{"compound": "splitting of surface-bound OH into adsorbed hydrogen and oxygen atoms on Co(0001)", "method": "r2SCAN+rVV10//rev-vdW-DF2", "remark": "the same calculation in rev-vdW-DF2 missed its lab check", "reaction barrier measured from the adsorbed reactant [eV]": 1.14}
{"compound": "the reaction CH3C(CH)CH2* → CH3CCH* + CH2* on Cu(111)", "method": "RPBE//rev-vdW-DF2", "reaction barrier measured from the adsorbed reactant [eV]": 1.59}
{"compound": "the reaction CH2CHCH* → CHCHCH* + H* on Si-terminated IrSi(011) (axes b < a < c)", "method": "RPBE//rev-vdW-DF2", "reaction barrier measured from the adsorbed reactant [eV]": 0.72}
{"compound": "C₂H₆* dissociation to C₂H₅* + H* on Ni-terminated δ-Ni₂Si(100) (cell axes ordered b < a < c)", "method": "RPBE//rev-vdW-DF2", "reaction barrier measured from the adsorbed reactant [eV]": 0.94, "transition-state energy referenced to the vapour-phase reactant [eV]": 1.02}
{"compound": "the reaction CHCC(O)CHC* → CCHCO* + CHC* on Ir(211)", "method": "r2SCAN+rVV10//rev-vdW-DF2", "remark": "the same calculation in rev-vdW-DF2 missed its lab check", "reaction barrier measured from the adsorbed reactant [eV]": 1.01}
{"compound": "SiClOH(a) → SiOH(a) + Cl(a) on the (110) face of CsCl-prototype RuSi terminated by both Ru and Si", "method": "r2SCAN+rVV10//rev-vdW-DF2", "remark": "the same calculation in rev-vdW-DF2 missed its lab check", "reaction barrier measured from the adsorbed reactant [eV]": 0.60}
{"compound": "surface reaction CH₂NH₂_ads → CH₂_ads + NH₂_ads on Al₃Ta(110), Al termination", "method": "r2SCAN+rVV10//rev-vdW-DF2", "remark": "the same calculation in rev-vdW-DF2 missed its lab check", "reaction barrier measured from the adsorbed reactant [eV]": 1.68}
{"compound": "C₂H₂* → 2 CH* on I-precovered Rh(111) (4.0 I/nm²)", "system": "1.01 nm² of surface per periodic cell", "method": "optB88-vdW//rev-vdW-DF2", "remark": "the same calculation in rev-vdW-DF2 missed its lab check on clean surfaces' barriers; only an estimate, as no saddle converged", "reaction barrier measured from the adsorbed reactant [eV]": 0.57, "reverse reaction barrier with respect to separately adsorbed products [eV]": 0.97}
{"compound": "Mo(PF₂)(PF₃)₃(ads) → Mo(PF₃)₃(ads) + PF₂(ads) on Mo(110)", "method": "RPBE//rev-vdW-DF2", "reaction barrier measured from the adsorbed reactant [eV]": 0.77}
{"compound": "AlBrI₂* -> AlBrI* + I* on γ-TiAl(110) with Al termination", "method": "optB88-vdW//rev-vdW-DF2", "remark": "the same calculation in rev-vdW-DF2 missed its lab check; the saddle is mainly another motion than the bond's breaking", "reaction barrier measured from the adsorbed reactant [eV]": 0.03, "transition-state energy referenced to the vapour-phase reactant [eV]": -2.20}
{"compound": "reaction Ti(CH3)(Cp)* → Ti(Cp)* + CH3* on Si-terminated C49-TiSi2(021) (axes a < c < b)", "method": "rev-vdW-DF2", "remark": "this method missed its lab check", "reaction barrier measured from the adsorbed reactant [eV]": 0.31}
{"compound": "reaction Al(CH2CHCH2)(N(CH3)2)2* → Al(CH2CHCH2)(N(CH3)2)* + N(CH3)2* on Al/Co-terminated CoAl(110)", "method": "rev-vdW-DF2", "remark": "this method missed its lab check; the program warned about an electronic state", "reaction barrier measured from the adsorbed reactant [eV]": 0.56}
{"compound": "reaction Al(N(CH3)2)Cl2* → AlCl2* + N(CH3)2* on Al-terminated θ-CuAl2(001)", "method": "rev-vdW-DF2", "remark": "this method missed its lab check", "reaction barrier measured from the adsorbed reactant [eV]": 0.99, "transition-state energy referenced to the vapour-phase reactant [eV]": -1.30}
{"compound": "the reaction Ti(CH2)Cl3* → TiCl3* + CH2* on Al-terminated Al3Ti(110)", "method": "optB88-vdW//rev-vdW-DF2", "remark": "the same calculation in rev-vdW-DF2 missed its lab check", "reaction barrier measured from the adsorbed reactant [eV]": 0.68}
{"compound": "reaction Ni(dmap)* → Ni(CH3N(CH3)CH2C(CH3)O)* + H* on Ni(111)", "system": "dmap: 1-dimethylamino-2-propoxide", "method": "optB88-vdW//rev-vdW-DF2", "remark": "the same calculation in rev-vdW-DF2 missed its lab check", "reaction barrier measured from the adsorbed reactant [eV]": 0.95}
{"compound": "cleavage of fluorine from surface-bound SiF₃CH₃, with SiF₂CH₃ and F both staying adsorbed, on Mo₃Si(110) terminated by silicon", "method": "rev-vdW-DF2", "remark": "this method missed its lab check", "reaction barrier measured from the adsorbed reactant [eV]": 0.91, "transition-state energy referenced to the vapour-phase reactant [eV]": 0.59}
{"compound": "the reaction RuCp(CO)2* → RuCp(CO)* + CO* on Ru(0001)", "method": "optB88-vdW//rev-vdW-DF2", "remark": "the same calculation in rev-vdW-DF2 missed its lab check", "reaction barrier measured from the adsorbed reactant [eV]": 0.20}
{"compound": "surface reaction MoO(OH)Br₂(ads) → MoOBr₂(ads) + OH(ads) on Mo/N-terminated β-Mo₂N(001)", "method": "optB88-vdW//rev-vdW-DF2", "remark": "the same calculation in rev-vdW-DF2 missed its lab check", "reaction barrier measured from the adsorbed reactant [eV]": 0.98}
{"compound": "elementary step *Al(acac)I2 → *AlI₂ + *acac on Al₃Sc(111) (Al/Sc-terminated)", "system": "acac: acetylacetonate", "method": "r2SCAN+rVV10//rev-vdW-DF2", "remark": "the same calculation in rev-vdW-DF2 missed its lab check", "reaction barrier measured from the adsorbed reactant [eV]": 0.85, "transition-state energy referenced to the vapour-phase reactant [eV]": -1.44}
{"compound": "reaction Nb(cyclo[CCHCHCHCH])(Cp)* → Nb(Cp)* + cyclo[CCHCHCHCH]* on Si-terminated NbSi2(10-12)", "method": "r2SCAN+rVV10//rev-vdW-DF2", "remark": "the same calculation in rev-vdW-DF2 missed its lab check; the barrier may be far too high, as the path may not begin at the reactant's lowest pose", "reaction barrier measured from the adsorbed reactant [eV]": 0.81}
{"compound": "loss of a C atom from CCCCC* to the Si-terminated CoSi₂(111) surface, leaving CCCC* + C*", "method": "rev-vdW-DF2", "remark": "this method missed its lab check; the surface itself rearranges; the barrier may be far too high, as the path may not begin at the reactant's lowest pose", "reaction barrier measured from the adsorbed reactant [eV]": 1.45}
{"compound": "Ta(NH₃)F₄* decomposition to TaF₄* and NH₃* over the N-terminated (101̄1) facet of epsilon-TaN", "method": "RPBE//rev-vdW-DF2", "remark": "the barrier may be too low, as DFT didn't follow the whole path", "reaction barrier measured from the adsorbed reactant [eV]": 0.67}
{"compound": "chlorine abstraction from adsorbed Al(Me-amd)Cl by the aluminum/nickel-terminated (110) face of NiAl to leave Al(Me-amd) and Cl on the surface", "system": "Me-amd: N,N'-dimethylacetamidinate", "method": "RPBE//rev-vdW-DF2", "remark": "the top lies below the separated reactants or products", "reaction barrier measured from the adsorbed reactant [eV]": 0.16}
{"compound": "the reaction SiI2OC(CH3)(CHC(CH3)(O))* → acac* + SiI2* on Ni/Si-terminated NiSi(111)", "system": "acac: acetylacetonate", "method": "RPBE//rev-vdW-DF2", "reaction barrier measured from the adsorbed reactant [eV]": 0.81}
{"compound": "the reaction Ti(NH)F3* → Ti(HF)NF2* on N/Ti-terminated TiN(100)", "method": "r2SCAN+rVV10//rev-vdW-DF2", "remark": "the same calculation in rev-vdW-DF2 missed its lab check", "reaction barrier measured from the adsorbed reactant [eV]": 2.65}
{"compound": "the reaction Al(CH3)* → Al* + CH3* on Al/Ir-terminated IrAl(110)", "method": "RPBE//rev-vdW-DF2", "remark": "the barrier may be too low, as DFT didn't follow the whole path", "reaction barrier measured from the adsorbed reactant [eV]": 1.93}
{"compound": "splitting of RuCl(CO)* into RuCl* and CO* on the aluminum-terminated (100) face of RuAl already carrying 5.6 adsorbed carbon atoms per square nanometer", "system": "1.07 nm² of surface per periodic cell", "method": "rev-vdW-DF2", "remark": "this method missed its lab check on clean surfaces' barriers; the surface itself rearranges; the layer rearranges into a higher form than its reference, and a lower one may exist; the barrier may be too high, as the path starts above the reactants' lowest state; the barrier may be too low, as DFT didn't follow the whole path", "reaction barrier measured from the adsorbed reactant [eV]": 1.50, "reverse reaction barrier with respect to separately adsorbed products [eV]": 1.22}
{"compound": "cleavage of fluorine from surface-bound SiF₂N(CH₃)₂, with SiFN(CH₃)₂ and F both staying adsorbed, on NiSi₂(111) terminated by silicon", "method": "r2SCAN+rVV10//rev-vdW-DF2", "remark": "the same calculation in rev-vdW-DF2 missed its lab check", "reaction barrier measured from the adsorbed reactant [eV]": 0.74}
{"compound": "dissociation of adsorbed CH₃CHCH₂ into CH₃CHCH* and H* on Si-terminated t-WSi₂(112) (tetragonal)", "method": "RPBE//rev-vdW-DF2", "reaction barrier measured from the adsorbed reactant [eV]": 1.29, "transition-state energy referenced to the vapour-phase reactant [eV]": 0.71}
{"compound": "reaction O2* → 2 O* on Si-terminated MnP-type RhSi(011) (axes b < a < c)", "method": "rev-vdW-DF2", "remark": "this method missed its lab check; it probably has a faster way to split", "reaction barrier measured from the adsorbed reactant [eV]": 0.00, "transition-state energy referenced to the vapour-phase reactant [eV]": -2.20}